## orthorhombic LiAlSe₂ (lithium aluminum selenide) in No. 33
DFT-r2SCAN results
hydrostatic pressure coefficient of the energy gap: 95.5 meV/GPa
theoretical V(dE_g/dV): -3.80 eV
theoretical direct band gap deformation potential ∂Eg,dir/∂ln V: -3.80 eV
bulk modulus under hydrostatic loading: 39.8 GPa

## monoclinic KZn(BH₄)Cl₂ in No. 11
DFT-r2SCAN results
hydrostatic pressure coefficient of the energy gap: 87.7 meV/GPa
theoretical V(dE_g/dV): -0.80 eV
theoretical direct band gap deformation potential ∂Eg,dir/∂ln V: -0.86 eV
bulk modulus under hydrostatic loading: 9.2 GPa

## TiAuAl in F-43m
DFT-r2SCAN results
hydrostatic pressure coefficient of the energy gap: 10.4 meV/GPa
theoretical V(dE_g/dV): -1.36 eV
theoretical direct band gap deformation potential ∂Eg,dir/∂ln V: -0.98 eV
bulk modulus under hydrostatic loading: 131 GPa

## Al(TeO3)F in P21/c
DFT-r2SCAN results
hydrostatic pressure coefficient of the energy gap: -4.9 meV/GPa
theoretical V(dE_g/dV): 0.41 eV
theoretical direct band gap deformation potential ∂Eg,dir/∂ln V: 0.46 eV
bulk modulus under hydrostatic loading: 84.1 GPa

## orthorhombic GeSb₂Te₄ (GST124) in No. 55
r²SCAN+rVV10 results
hydrostatic pressure coefficient of the energy gap: -150 meV/GPa
theoretical V(dE_g/dV): 2.76 eV
theoretical direct band gap deformation potential ∂Eg,dir/∂ln V: 3.83 eV
bulk modulus under hydrostatic loading: 18.4 GPa

## monoclinic Ga₂Te₃ (gallium(III) telluride) in No. 9
r²SCAN+rVV10 results
hydrostatic pressure coefficient of the energy gap: -2.8 meV/GPa
theoretical V(dE_g/dV): 0.09 eV
theoretical direct band gap deformation potential ∂Eg,dir/∂ln V: 2.00 eV
bulk modulus under hydrostatic loading: 30.7 GPa

## orthorhombic BaCrF₅ in No. 19
r²SCAN+U results
hydrostatic pressure coefficient of the energy gap: 16.9 meV/GPa
theoretical V(dE_g/dV): -0.79 eV
theoretical direct band gap deformation potential ∂Eg,dir/∂ln V: -0.75 eV
d(log moment)/d(log volume): 0.02
bulk modulus under hydrostatic loading: 47.0 GPa

## monoclinic V₂S₉ in No. 15
r²SCAN+rVV10 results
hydrostatic pressure coefficient of the energy gap: -77.9 meV/GPa
theoretical V(dE_g/dV): 1.32 eV
theoretical direct band gap deformation potential ∂Eg,dir/∂ln V: 1.40 eV
d(log moment)/d(log volume): 1.26
bulk modulus under hydrostatic loading: 16.9 GPa